{"compound": "InGaZnO4 (amorphous, bare surface)", "system": "surface O atom (bonded to Ga, Zn and In, and to Ga of the adsorbate; 1.7 Å below the adsorbate-free surface's top heavy atom) beside intact adsorbed GaCl3, at a coverage of 0.86/nm²", "method": "r2SCAN+rVV10", "remark": "one small patch, and a learned potential made the glass; partly dissociated, with a bond stretched by over 18%", "internuclear distance of the oxygen-gallium bond [Å]": 1.91, "internuclear distance of the oxygen-zinc bond [Å]": 2.04, "internuclear distance of the oxygen-indium bond [Å]": 2.38, "r(O_surf–Ga_ads) [Å]": 1.97}
{"compound": "β-SnLi", "system": "r²SCAN geometry", "method": "r2SCAN + Boltzmann transport with a constant mean free path", "remark": "not checked against measurements", "three-axis average of the transverse orbital MR at a field-mean free path product of 100 T nm [%]": 4.3, "three-axis average of the transverse orbital MR at a field-mean free path product of 1000 T nm [%]": 92, "longitudinal orbital MR (three-axis average, field × mean free path = 100 T nm) [%]": 2.5, "longitudinal orbital MR (three-axis average, field × mean free path = 1000 T nm) [%]": 34}
{"compound": "Si–O bond cleavage in Si(OH)3-OH by H2O in the aqueous phase", "system": "model with 3 extra explicit waters, reacting associatively in pure water", "method": "ωB97M-V/SMD//B3LYP-D4", "remark": "this method missed its lab check", "gas-phase electronic component of the free-energy barrier at 25 °C [kJ mol⁻¹]": 8.6, "ΔΔG‡_solv (continuum model, 25 °C) [kJ mol⁻¹]": 19.2, "ΔZPVE term in ΔG‡ (25 °C) [kJ mol⁻¹]": 16.4, "thermal enthalpy part of the Gibbs energy barrier at 25 °C [kJ mol⁻¹]": -5.9, "−TΔ‡S (25 °C) [kJ mol⁻¹]": 54.9}
{"compound": "Ru on Hf's site in a stack of amorphous HfO2 between Ru(0001) electrodes", "system": "interface #1, 2.1 Å from the electrode's outermost atomic layer, first shell of 5 O and 3 Ru, 10.5×10¹³/cm²", "method": "HSE", "remark": "one site in one model; includes another atom's leaving its site; includes a wider rearrangement of the stack; its own relaxation would lower it; includes a false magnetism of the electrode; far spins add noise; a hybrid's energy for a metal is a doubtful reference; not checked against measurements", "formation energy at the electrode's Fermi level (against hcp Ru and hcp Hf) [eV]": 6.20}